Calculated properties

Y2TaMnSi2 (P-4m2) was studied in DFT-r2SCAN, where its density of states at the Fermi level with spin-orbit coupling equals 0.43 per eV per atom and its cohesive energy per atom with spin-orbit coupling (SOC) equals 5.32 eV per atom.
Within DFT-r2SCAN, filled skutterudite SrRu4P12 is found to have a P quadrupolar asymmetry parameter ηQ of 0.79.